Simulation summary

AlN(0001), with NH2 on three in four of the top Al atoms and NH3 on the rest, reaction NH2* + EtOH → OEt* + NH3 (EtOH = ethanol), 1.00 nm² cell; ωB97M-V//r2SCAN+rVV10 (remark: not checked against measurements; the polar slab has an unscreened field); energy of the separated products relative to the separated reactants -0.64 eV
surface dissociation step CH3NHC* + * → CH3NC* + H* on Al/Co-terminated CoAl(110); r2SCAN+rVV10//rev-vdW-DF2 (remark: not checked against measurements; the slab's lower magnetic state isn't used); reaction energy with each species adsorbed separately -0.21 eV
amorphous HfO2 with 6.7 OH per nm², reaction MoCl5 → MoCl4* + Cl* at a full inhibitor layer of butylphosphonic acid (bound by BuPO3H2 + OH* → PC4H10O3* + H2O; 3.3 per nm²), 1.19 nm² cell; optB88-vdW//r2SCAN+rVV10 (remark: not checked against measurements; one patch of a glass that a learned potential made); adsorbed-product state energy with respect to the isolated reactants -0.31 eV
reaction TaH3(Cp)* → TaH2(Cp)* + H* on N-terminated ε-TaN(10-11); rev-vdW-DF2 (remark: this method puts whole depositions too far uphill); reaction energy with each species adsorbed separately -0.50 eV